compound  experiment  theory  remark  result
crystalline VZrN2 on amorphous HfO2  -  r2SCAN with HSE06 band edges  a learned potential made the glass; doubtful  EF − Ev at the interface 4.289 eV
AlN/GaN heterostructure on GaN(0001)  the interface of GaN with AlN: conduction band offset 2.05 eV (in size, along [0001])  HSE06 + SOC  -  conduction band offset ΔEc (positive if lower in AlN) -1.370 eV; calculated energy gap of AlN 5.080 eV; calculated energy gap of GaN 3.223 eV
HoS(100)/Ag₅SbS₄(010) stack  -  r2SCAN+rVV10 with HSE06 band edges  this method failed a lab check: a barrier's change between two metals on one substrate; 4f levels left out  Ec − EF at the interface 0.09 eV; EF − Ev at the interface 1.39 eV
TaN(10-10) [P-6m2]/BaSiO₃(001) junction  -  r2SCAN+rVV10  -  shortest interatomic distance across the interface 1.96 angstrom; interface dipole potential step ΔV 3.00 eV
P-4m2 AlInAs2(100) [zincblende (110)] on I-42d CuInSe2(110)  -  r2SCAN+rVV10  not checked against measurements  valence band offset ΔEv (positive if lower in CuInSe₂) -0.18 eV; conduction band offset ΔEc (positive if lower in CuInSe₂) 0.94 eV
P63/mmc Ru(10-10) on P2/c GdTaO4(001)  -  r2SCAN+rVV10  -  shortest interatomic distance across the interface 2.00 angstrom; interface dipole potential step ΔV 0.00 eV
a-Tm₀.₆Al₀.₄O₁.₅ in contact with GaN  -  r2SCAN with hybrid band edges  a learned potential made the glass; 4f levels left out  VBO (barrier for holes from GaN into Tm₀.₆Al₀.₄O₁.₅) 1.258 eV
Ti₅Si₃(10-10)/Y₂O₃(110) stack  -  r2SCAN+rVV10 with HSE06 band edges  this method failed a lab check: a barrier's change between two metals on one substrate  Ec − EF at the interface 0.87 eV; EF − Ev at the interface 4.80 eV
Si(110)/LaSi interface, with interfacial B  -  r2SCAN with HSE06 band edges  this method failed its lab check  Ec − EF at the interface 0.55 eV; EF − Ev at the interface 0.56 eV
crystalline IrMo/a-Al₂O₃ stack, with 2 O/nm² at the interface  -  r2SCAN  a learned potential made the glass; this method failed its lab check  effective gate work function φm,eff 5.107 eV
NdPt₂(110)/Li₃N(10-10) stack  -  r2SCAN+rVV10 with HSE06 band edges  this method failed a lab check: a barrier's change between two metals on one substrate; 4f levels left out  Ec − EF at the interface 0.26 eV; EF − Ev at the interface 1.74 eV
interface between Ru(0001) and TiO2-ended SrTiO₃(001)  -  r2SCAN+rVV10  this method failed a lab check: a work of adhesion's change between two substrates  ideal work of separation 1.93 J m-2; Wad (capped at 2γ_metal) 1.93 J m-2; contact angle θ 114 °